Calculated properties

[HSE] Zr2Co in #139: average DOS within approximately ±0.2 eV of the Fermi level = 0.522 states/eV per atom, spin polarization near the Fermi level = -13.63 %, G_VRH = 64.40 GPa, Hill-averaged Young's modulus = 161.8 GPa, second-order elastic constant C11 = 204.2 GPa, second-order elastic constant C12 = 59.30 GPa
[MS1] Cu3Rh in #194: average DOS within approximately ±0.2 eV of the Fermi level = 0.835 states/eV per atom